First-principles data

In2SeS (No. 160) by PBE+D3(BJ) (remark: without LO-TO splitting) -> highest optical phonon frequency at Γ 261 1/cm
Ga3In2As5 (No. 160), neutral interstitial indium, 30-atom supercell, elemental reference states by PBEsol+D3 (remark: doubtful: it includes the strain energy of another functional's geometry) -> ΔEf 1.59 eV
Al8GeP7 (No. 8), small pair separation by rVV10 -> theoretical maximum gap around the Fermi energy 0.715 eV, theoretical highest occupied to lowest unoccupied eigenvalue gap 0.715 eV
Al3InN4 (Pm-3m) by GGA-PBEsol -> average volume per atom 9.6 Å^3/atom
BaSrZrSnO6 (F-43m) by HSE03 -> theoretical bandgap 5.77 eV
Y2EuSe4 (No. 122), neutral yttrium vacancy defect, 28-atom supercell, elemental reference states by PET-OMat-S (machine-learned potential) -> ΔEf 4.48 eV
boron nitride (BN) (No. 187), nanosheet, 1 monolayer by GLLB-SC (remark: doubtful) -> CBM effective mass 1.30 m_e
In2SbAs (No. 115) by GGA-PBEsol -> energy relative to the composition-weighted average of InSb and InAs in their F-43m forms 21.06 meV atom⁻¹
wurtzite magnesium selenide (No. 186), (11-20)-oriented surface, 10.6-Å-thick slab by HSE06@PBE -> electron affinity (EA) 3.09 eV
Ti4NbRu5 (P4/m), (101) surface, 11.2 Å film by GGA-PBEsol -> mean nearest-neighbor separation 2.537 Å, vertical distance between the film's topmost and bottommost nuclei 10.31 Å, minimum interatomic distance 2.428 Å
BaPCl (Cc), (010) surface, 4.7 Å film by GGA-PBE (remark: doubtful: it includes the strain energy of another functional's geometry) -> E_surf 0.16 J m⁻²
pre-perovskite lead titanium oxide by GGA-PBEsol -> theoretical maximum gap around the Fermi energy 2.277 eV, theoretical highest occupied to lowest unoccupied eigenvalue gap 2.277 eV
Al3Ni3Zr2Hf (No. 38) by GGA-PBEsol -> mean separation ⟨d⟩ between hafnium and its 11 closest neighbors 2.837 Å
Al2GaIn2P5 (No. 8), neutral indium vacancy defect (site 2 of 2), periodic cell with 30 atoms by PBEsol+D3 -> largest local spin magnetic moment μ_spin 0.212 μ_B
PdNi (R-3m), (10-10) surface, 6.1 Å film by GGA-PBEsol -> near-Fermi-level density of states (DOS, window half-width ≈ 0.2 eV) 1.615 states/eV per atom, near-EF spin polarization -73.58 %, largest local spin magnetic moment μ_spin 0.899 μ_B
SnHfO4 (No. 113), hafnium-site indium, 1 out of 4 by GGA-PBEsol (remark: doubtful) -> substitution energy E_sub 7.48 eV
TaWS2Se2 (P3m1), neutral Se vacancy (next to 3 Ta), 24-atom cell, from the pure elements by rVV10 -> ΔEf 2.17 eV
Ti3NbSi2Ge2 (No. 6), silicon-site copper (site 1 of 2), 1 out of 8 by GGA-PBE -> lattice parameter along the a axis 4.475 Å, b 3.652 Å, unit-cell edge length c 7.647 Å, average nearest-neighbor distance at the 12-coordinate dopant site 2.796 Å, per-atom volume change ΔV/V0 -0.873 %
cubic cadmium(II) sulfide (No. 216) by HSE06@PBE -> theoretical minimum vertical band gap 1.960 eV [experiment: band gap 2.42 eV (sphalerite, 298 K)]
Zr4CN (Cmmm), (010) surface, 15.3 Å film by PET-MAD-S 1.6 (machine-learned potential) -> E_surf 2.14 J m⁻²
Al4CuRh (No. 97), (100)-oriented surface, 9.0-Å-thick slab by revPBE -> near-Fermi-level density of states (DOS, window half-width ≈ 0.2 eV) 0.383 states/eV per atom
chalcopyrite silver aluminum disulfide (No. 122), silver-site cobalt, 1 out of 8 by GGA-PBE -> theoretical highest occupied to lowest unoccupied eigenvalue gap 0.000 eV
Ta2AsP (No. 44) by PET-OMAD-S (machine-learned potential) -> lowest Γ-point phonon frequency excluding acoustic modes (imaginary reported as negative) 125.4 1/cm
BiInBa2 (No. 38) by GGA-PBE -> enthalpy of formation -0.68 eV per atom